First-principles data

* Al7BN8 (Cm), K interstitial, an ordered alloy: r²SCAN nearest-neighbour K–N distance, charge state +1 2.29 Å